antipolar orthorhombic (Pbca) Hf0.5Zr0.5O2 with Ce on 18.8% of the cation sites, stress-free, one quasi-random Hf13Zr13Ce6O64 cell by HSE06 on r²SCAN+rVV10 geometries (remark: not checked against measurements) → energy of the highest filled state with respect to the polar Pca2_1 phase's, with the anions as the alignment reference -0.09 eV, ΔE_CBM vs polar Pca21 phase (anion alignment) 0.01 eV
gas-phase dissociative electron attachment e⁻ + tBuSH → CH3C(CH2)(CH3)SH⁻ (as loosely held pieces) + H, parent molecule: tert-butanethiol by PBE0-D3(BJ)//ωB97X-D3(BJ) (remark: not checked against measurements) → thermochemical threshold Eth(0 K) 2.03 eV
hydroxylated α-Al2O3(0001) termination with 15.3 μ-OH/nm², S atom (in CH3O3S, which has no bond to the surface; bonded to 3 O and C; accepting an H bond from O) of reacted MeSO3H (split into CH3O3S (with no bond to the surface) and H (on O)), coverage 0.73 per nm² by r²SCAN on r²SCAN+rVV10 geometries (remark: other products may be lower) → ground-state q_Bader(S) 3.24 e, net Bader charge of the core-ionized sulfur atom, core-hole charge included 2.39 e, adsorbate's uptake of Bader electrons in response to core ionisation (overstates the charge transfer) 0.09
a-SiO2 with 4.1 F/nm², reaction Mo(CO)6 → Mo(CO)5* + CO, 1.45 nm² cell, gas at 10 Pa by transition-state theory on HSE06-D3(BJ)//r²SCAN+rVV10 (remark: r2SCAN+rVV10 missed its lab check on sticking probabilities; one patch of a glass that a learned potential made; the saddle may be that of another motion; the slab has a lower form) → common logarithm of the net per-site reaction rate in s⁻¹ at 150 °C, competition from other reactions ignored -9.8, common logarithm of the net per-site reaction rate in s⁻¹ at 250 °C, competition from other reactions ignored -7.7, common logarithm of the net per-site reaction rate in s⁻¹ at 350 °C, competition from other reactions ignored -6.3, common logarithm of the net per-site reaction rate in s⁻¹ at 450 °C, competition from other reactions ignored -5.2
Al3Sc (Pm-3m), free-standing 0.72 nm thick (110) film, 5 atomic layers, both faces Al-terminated, with 4.2 Cl atoms/nm² adsorbed in an ordered layer on the top face, 300 K, current along [001], by projection on atomic spheres by r²SCAN → ballistic conductance projected onto the Cl adsorbate, normalized to the total 2.1 %, layer-resolved ballistic conductance fraction (layer 1 from the top, Al plane) 8.8 %, proportion of the total ballistic conductance G_bal on the Al and Sc atoms of plane 2 from the top 37.0 %, layer-resolved ballistic conductance fraction (layer 3 from the top, Al plane) 7.8 %, proportion of the total ballistic conductance G_bal on the Al and Sc atoms of plane 4 from the top 31.8 %, layer-resolved ballistic conductance fraction (layer 5 from the top, Al plane) 12.5 %
Ru(0001)-(2×2) with 0.25 ML of O in hcp sites, surface Ru atom (bonded to 9 Ru, and to I and Ti of the adsorbate; 1.1 Å below the adsorbate-free surface's top heavy atom; one of 2 alike) beside intact adsorbed TiI4, coverage 0.99 per nm² by RPBE ΔSCF on r²SCAN+rVV10 geometries (remark: its lab check passed, but had no case like this; partly dissociated, with a bond stretched by over 18%; at best metastable, as a reacted form is lower; a bond of the surface opens) → Ru 3d5/2 XPS peak position on a Fermi-referenced binding-energy scale calibrated with one measured line 279.76 eV, ruthenium 3d5/2 core-electron binding energy shift (ΔCEBE) from the same level in the substrate -0.24 eV
gas-phase abstraction Ru(EtCp)2 + H → Ru(cyclo[C(CH2CH2)CHCHCHCH])(EtCp) + H2 by ωB97X-D3(BJ) → entropy of the doublet transition state relative to the separated reactants at 298 K and 1 bar -95.7 J/(mol K), zero-point energy of the doublet transition state relative to the separated reactants -6.5 kJ/mol
elementary step CH3N(C)CH2* + * → CH3NC* + CH2* on Ir(111) by harmonic transition-state theory on RPBE//rev-vdW-DF2 (remark: the barrier may be too low, as DFT didn't follow the whole path) → log10 k_fwd (s⁻¹) at 200 °C 6.7, log10 k_fwd (s⁻¹) at 300 °C 8.0, log10 k_fwd (s⁻¹) at 400 °C 8.9, log10 of the reverse reaction rate per site in s⁻¹ at unit coverages and 300 °C 1.0
unsupported 6-cation-layer HfO2 (-111) slab cleaved from the monoclinic P21/c phase, bare, doped with 1 Ti for Hf per 44 Å² cell, dopants in the middle layers by r²SCAN on r²SCAN+rVV10 geometries (remark: not checked against measurements) → dopant formation energy with rutile TiO2 as source and monoclinic HfO2 as sink 0.314 eV per Ti, absolute difference in vacuum-level step between the doped and undoped films 0.10 eV
clean AlN(000-1) with a 2×2 Al-adatom reconstruction, reaction Ga(C2H5)3(g) → Ga(C2H5)2* + C2H5* (dissociative adsorption; Ga(C2H5)2 goes to the N rest atom and C2H5 to the Al adatom) at an adatom and the nearest rest atom (bare Al and bare N), 1.00 nm² cell by ωB97M-V//r²SCAN+rVV10 (remark: r2SCAN+rVV10 missed its lab check on barriers) → ΔE‡ (from the adsorbed state) 0.08 eV, energy of the transition state above the separated reactants -3.05 eV, reverse barrier 1.13 eV
adsorbed C2H2 on bare W(110), coverage 0.88 per nm², intact by RPBE (remark: the same calculation in r2SCAN+rVV10 missed its lab check) → adsorption energy (negative if bound) -3.92 eV
GaAs:Cd (F-43m, N_Cd = 6.9×10²⁰ cm⁻³, 3.12% of Ga sites), periodic array of neutral dopants, at the undoped r2SCAN lattice by r²SCAN → mean normal strain (εxx + εyy + εzz)/3 on freeing the cell 0.212 %, fractional lattice constant change divided by dopant number density 3.09 Å3
the gas-phase reaction CrCp2 + NH3 → CrCp(NH2) + CpH by transition-state theory on CCSD(T)//PBE0-D3(BJ) (remark: not checked against measurements; a ground state's spin is unsure; the program warned about an electronic state; the products need a change of spin; the barrier from the reactants' complex may be much higher) → lg(k′/s⁻¹) at 200 °C and 100 Pa coreactant partial pressure, pseudo-first-order -11.3, lg(k′/s⁻¹) at 300 °C and 100 Pa coreactant partial pressure, pseudo-first-order -8.9, lg(k′/s⁻¹) at 400 °C and 100 Pa coreactant partial pressure, pseudo-first-order -7.2
LaCl3(10-10) slab, reaction La* + 3 Cl* + PMe3(g) → La vacancy + LaCl3(PMe3)(g) at a top La atom (originally bonded to 8 Cl), 1.96 nm² cell by rev-vdW-DF2//r²SCAN+rVV10 (remark: not checked against measurements) → ΔE_rxn per atom removed (overall reaction) 3.31 eV
bimolecular gas-phase addition step BCl3 + MoOCl4 → Mo(BCl2O)Cl5 by ωB97M-V//ωB97X-D3(BJ) → Eckart tunneling correction factor for the highest transition state at 100 °C 1, Eckart tunneling correction factor for the highest transition state at 200 °C 1, Eckart tunneling correction factor for the highest transition state at 300 °C 1, Eckart tunneling correction factor for the highest transition state at 400 °C 1
CoMo2B2 (Immm), r2SCAN structure, axes a < b < c by r²SCAN + Boltzmann transport with a constant relaxation time (remark: this method missed its lab check on Hall coefficients for a constant mean free path) → weak-field ordinary Hall coefficient at 295 K with the magnetic field along the a axis 0.424 ×10⁻¹⁰ m³/C, ordinary low-field Hall coefficient RH for B ∥ b at 295 K (negative for electrons) -1.18 ×10⁻¹⁰ m³/C, ordinary Hall coefficient R0 in the low-field limit (T = 295 K, H ∥ c, negative for electrons) 1.87 ×10⁻¹⁰ m³/C, direction-averaged initial slope dρ_H/dB of the ordinary Hall resistivity at 295 K (negative if electron-like) 0.370 ×10⁻¹⁰ m³/C
subsurface interstitial H under the Si-terminated IrSi(011) surface, axes b < a < c, the most weakly bound atom of an adsorbed layer of 10.2 H atoms/nm² (8 per cell), with the others left on the surface, most stable site 2.15 to 4.3 Å deep by rev-vdW-DF2 (remark: a whole plane shifted sideways, so it may depend on the slab's size) → magnitude of the largest host-atom displacement from all H in the simulation cell 0.30 Å, energy cost of the host-lattice distortion caused by all H atoms in the cell together 0.82 eV
substitutional Cu at the Nb site 3.3 Å below the Si-terminated NbSi2(10-12) surface by rev-vdW-DF2 → Cu height above the topmost atoms of the clean surface -3.52 Å, displacement Δr of Cu from its nominal lattice site 0.28 Å, r(Cu–nearest Si) 2.49 Å, r(Cu–nearest Nb) 2.99 Å, partial charge on Cu from Bader analysis -0.08 e, Δr_max (host atoms) 0.36 Å
baddeleyite-type hafnium dioxide, substitutional Ag impurity at the Hf site, charge -1 by r²SCAN → mean net Bader charge of 2 oxygen atoms located 2.0 Å from the center of the defect (algebraically lower of 2 site types there) -1.19 e, average Bader charge of 2 O atoms 2.0 Å from the defect center (higher-valued of 2 types at that distance) -1.11 e, Q_O (Bader, single atom at r = 2.8 Å from the defect centre) -1.23 e, Q_O (Bader, single atom at r = 2.9 Å from the defect centre) -1.29 e, Q_O (Bader, single atom at r = 3.0 Å from the defect centre) -1.31 e, Q_Hf (Bader, single atom at r = 3.0 Å from the defect centre) 2.64 e
the gas-phase dissociative ionization e⁻ + MeNHNH2 → CH3NNH2 + H⁺ + 2 e⁻, parent molecule: methylhydrazine by CCSD(T)//ωB97X-D3(BJ) → thermochemical threshold Eth(0 K) 16.94 eV
bare Mo(110) slab, Si atom (bonded to 4 O, and to Mo of the surface) of intact adsorbed Si(OEt)4, coverage 0.89 per nm² by r²SCAN on r²SCAN+rVV10 geometries (remark: partly dissociated, with a bond stretched by over 18%) → ground-state q_Bader(Si) 2.22 e, net Bader charge of the core-ionized silicon atom, core-hole charge included 2.03 e, adsorbate's uptake of Bader electrons in response to core ionisation (overstates the charge transfer) 0.88
Σ29 (730)[001] symmetric tilt grain boundary in bcc Ta by r²SCAN + Landauer transport (remark: this method missed its lab check) → resistance-area product 0.791 fΩ m², R̄ 58.1 %, area-normalized Landauer conductance 0.7346 ×10¹⁵ S/m²
interstitial O in amorphous InGaZnO4 of low density (5.53 g/cm³), at a site where it rests at charge 0 as a peroxide ion, with O bonded to Zn at 1.96 Å, In at 2.13 Å, and O bonded to In at 2.18 Å, In at 2.24 Å, In at 2.33 Å, Fermi level at the conduction band minimum, against ½O2 by HSE06 (remark: a learned potential made the glass; not checked against measurements, and a related check on crystals missed; one site in one model; includes a lasting rearrangement of the glass) → defect formation energy, q = -2 -0.89 eV
monoclinic zirconium oxide, Ge–O defect pair (Ge(Zr)–O(i)), charge -2, on the O site with 3 Zr at 2.05 to 2.16 Å, atom: Zr with 8 O at 2.06 to 2.48 Å, 1.9 Å from the defect by r²SCAN → Zr Bader charge q (ground state) 2.64 e, Zr Bader charge variation ΔQ with respect to the perfect lattice -0.03 e